Compound	Space group	System	Method	Remark	Result
ZnO:In (P63mc, [In] = 1.2×10²¹ cm⁻³, 2.78% of Zn sites)	-	periodic charge-neutral doping, pristine r2SCAN lattice constants, SOC not included	TASK on r2SCAN geometries	the same calculation in HSE06 missed its lab check	calculated ΔEg on doping (host-like band edges) -0.189 eV
SrTiO3 perovskite with 1 Mg on Ti sites and 1 oxygen vacancy per 4 f.u.	-	most favorable arrangement found, cell and ions relaxed, space group Pm, pseudo-cubic axes with a ≤ b ≤ c, monodomain fixed-strain response at 0 K	DFT-LDA	the same calculation in r2SCAN+rVV10 missed its lab check; a very soft mode makes the permittivity uncertain along one axis; the cell is polar, so this may be a frozen ferroelectric's response; omits the quantum motion that keeps real SrTiO3 non-polar	minimum principal static relative permittivity 56.2; intermediate principal component of the diagonalized static dielectric tensor 68.9; largest eigenvalue of the static dielectric tensor 156
p(2×2)-O/Ir(111) (0.25 ML, fcc hollow)	-	surface Ir atom (bonded to 9 Ir, and to N of the adsorbate; 1.1 Å below the adsorbate-free surface's top heavy atom) beside intact adsorbed NMe3, adsorbate coverage of 0.98 per nm²	RPBE ΔSCF on r2SCAN+rVV10 geometries	its lab check passed, but had no case like this	Ir 4f7/2 binding energy (referenced to the Fermi level, calibrated to one measured line) 60.38 eV; EB(Ir 4f7/2) − EB(substrate Ir 4f7/2) -0.43 eV
the reaction SiIOH* → SiOH* + I* on Si-terminated hexagonal MoSi2(10-11)	-	-	harmonic transition-state theory on RPBE//rev-vdW-DF2	the surface itself rearranges; the saddle has no imaginary mode on a rigid slab; the barrier may be too low, as DFT didn't follow the whole path	common logarithm of the rate constant of the back reaction in s⁻¹ per site, at 300 °C and unit coverages 6.3
gaseous TiCl4(SMe2)	-	name: tetrachloro(dimethyl sulfide)titanium	binary-encounter-Bethe (BEB) theory on Hartree-Fock orbitals with an ωB97M-V threshold	not checked against measurements; Hartree-Fock's electronic state may differ from DFT's	peak value of the total electron ionisation cross-section Q_ion 23.7 Å²; incident electron energy at maximum ionization cross section 72 eV
orthorhombic AlPt2	Pnma, No. 62	-	rev-vdW-DF2	-	volume 14.8 Å3/atom
clean Si(100)-p(2×2) surface with asymmetric dimers	-	surface Si atom (bonded to 3 Si, and to C of the adsorbate; 0.4 Å below the adsorbate-free surface's top heavy atom) beside intact adsorbed acetone, adsorbate coverage of 0.85 per nm²	PBEsol ΔSCF on r2SCAN+rVV10 geometries	-	Si 2p3/2 core-electron binding energy (CEBE) from the adsorbate-free substrate's vacuum level on a scale anchored to one measured line 104.30 eV; EB(Si 2p3/2) − EB(substrate Si 2p3/2) -0.04 eV
SiCl2SiCl3* → SiCl3* + SiCl2* step on the ScSi(010) slab with Sc and Si in its terminating layer (bulk axis order c < a < b)	-	-	RPBE//rev-vdW-DF2	not checked against measurements; a bond is so stretched that an adsorbate may be little more than its pieces; the program warned about an electronic state	ΔE_rxn (species adsorbed separately) -1.12 eV
adsorbed InCl3 on bare amorphous InGaZnO4	-	molecular adsorbate, areal density 0.86 nm⁻²	RPBE-D3//r2SCAN+rVV10	not checked against measurements; one small patch, and a learned potential made the glass; counts from the monomer, though the vapour can be largely dimers	adsorption energy, defined as E(adsorbate/surface) − E(surface) − E(free adsorbate) -2.63 eV
bare Si(100), with buckled dimers (p(2×2)) versus amorphous Si3N4 with 4.3 NH2 and 4.3 NH per nm²	-	initial uptake of SiHCl3 with no inhibitor, precursor at 10 Pa	transition-state theory on r2SCAN+rVV10 (no better than guessing on published processes)	this method missed its lab check on sticking probabilities; first steps on ideal surfaces, not a film's selectivity; one patch of a glass that a learned potential made; the slab has a lower form; this approach missed its lab check on selectivity	log10 uptake rate ratio (bare Si to Si3N4) at 400 °C -0.3; log10 uptake rate ratio (bare Si to Si3N4) at 500 °C -0.1; log10 uptake rate ratio (bare Si to Si3N4) at 600 °C -0.2
bare TiN(100)	-	Mo atom (in Cl4Mo; bonded to 4 Cl, and to N of the surface) of the adsorbed product of the step MoCl5 → MoCl4* + Cl*, coverage 0.86 per nm²	RPBE ΔSCF on r2SCAN+rVV10 geometries	its lab check passed, but had no case like this; its calibration, in a metal, may not carry over; the product may have lower forms; about the mean of a spin-split line; less sure for a transition metal in a compound	Mo 3d5/2 binding energy (referenced to the Fermi level, calibrated to one measured line) 228.17 eV
otherwise H-terminated Ge(110)	-	band of the antisymmetric deformation of SiH3 bonded to Ge (2 modes per cell) at the reacting site after the step SiH4(g) → SiH3* + H* (at two bonded surface atoms (bare Ge and bare Ge)), lateral cell size 1.4 nm²	r2SCAN+rVV10	the product may have lower forms	intensity-weighted average harmonic wavenumber 934 cm^-1; ν̃_harm with H replaced by ²H 670 cm^-1
polar Pca2₁ phase of ZrO2 with 6.25 cat.% In and 6.25 cat.% Nb	-	fully relaxed, one Zr28In2Nb2O64 SQS, lowest unconstrained polarization switching pathway found for 32 f.u.	HSE06 on r2SCAN+rVV10 geometries	-	calculated band gap (at the transition state) 4.80 eV
freestanding Al2O3 thin film with (001) surfaces and 6 cation layers derived from the bulk θ structure (C2/m)	-	indexed with a = 11.8 Å, b = 2.9 Å, c = 5.6 Å, clean slab biaxially strained by -2%	one-shot HSE06 on r2SCAN+rVV10 orbitals and geometries	not checked against measurements; the k-mesh can miss a band edge	electron affinity from the bulk CBM, averaged over both surfaces 1.24 eV
a-InGaZnO (In:Ga:Zn = 1:1:2)	-	O atom (bonded to 1 In, 1 Ga and 2 Zn; 3.03 Å from the defect) at an O vacancy holding two H (charge 0; as two H on metals; the missing O was bonded to 3 In and 1 Zn; nearest metals In at 2.1 Å, Zn at 2.3 Å, In at 2.5 Å, In at 2.6 Å and Zn at 3.4 Å)	r2SCAN meta-GGA	such values missed their lab check; a learned potential made the glass; includes a lasting rearrangement of the glass	¹⁷O quadrupole coupling constant (C_Q) -3.08 MHz; EFG asymmetry parameter η 0.48
aqueous C6H11N3O2²⁺	-	singlet, protonated at amine N, carboxyl O and ring N ×2; ligand, in any protonation state: L-histidinate	B3LYP-D4/C-PCM with no outer waters	-	highest vibrational wavenumber in the harmonic approximation 3681 cm^-1